Calculated properties

Q: What does transition-state theory on optB88-vdW//r²SCAN+rVV10 (no better than guessing on published processes) give for the initial uptake of trichloro(cyclopentadienyl)hafnium with no inhibitor on bare cobalt(0001) versus amorphous SiO2, OH coverage 4.1 nm⁻² (precursor partial pressure 10 Pa) (remark: r2SCAN+rVV10 missed its lab check on sticking probabilities; first steps on ideal surfaces, not a film's selectivity; one patch of a glass that a learned potential made; the limits are for a further step that takes 1 s or no time; the slab has a lower form; this approach missed its lab check on selectivity; uptake on Co(0001) may be too high; uptake on SiO2 may be too low)?
A: The lower bound on the base-10 logarithm of the uptake rate on Co(0001) relative to SiO2 at 350 °C is 0.5 and the log10(uptake rate on Co(0001) / uptake rate on SiO2) at 350 °C, upper limit is 1.8.